DFT results

[r²SCAN] rhombohedral CaAgTi(PO4)3 (R3c): B/G = 2.45, compressional wave velocity = 7.17 km/s, shear sound velocity = 3.68 km/s, vm = 4.13 km/s, Debye temp. = 520 K, minimum lattice thermal conductivity = 1.4 W/mK
[r²SCAN] rhombohedral AgAu12Al6 (R-3): D(EF) = 0.27 per eV per atom
[r2SCAN+rVV10] tetragonal LaSnTe (P4/nmm): La 5d partial density of states at the Fermi level per eV per La atom = 0.60, La 4f partial density of states at the Fermi level per eV per La atom = 0.085, Sn 5s partial density of states at the Fermi level per eV per Sn atom = 0.034, Sn 5p partial density of states at the Fermi level per eV per Sn atom = 0.76, Te 5s partial density of states at the Fermi level per eV per Te atom = 0.003, Te 5p partial density of states at the Fermi level per eV per Te atom = 0.25
[r2SCAN+rVV10] KPu2Cl7 (Cmmm): magnetic moment per atom = 0.0 μ_B/atom